First-principles data

Formula  System  Functional  Remark  Shortest Co–Co bond length [Å]  Longest Co–Co bond length [Å]  d(Co–Zn_ads) [Å]
clean (0001) surface of cobalt  surface Co atom (bonded to 9 Co, and to Zn of the adsorbate; level with the adsorbate-free surface's top heavy atom; one of 3 alike) beside the adsorbed product of the step ZnEt2 → ZnEt* + Et*, areal coverage of 1.19 per square nanometer  r²SCAN+rVV10  the product may have lower forms  2.40  2.46  2.50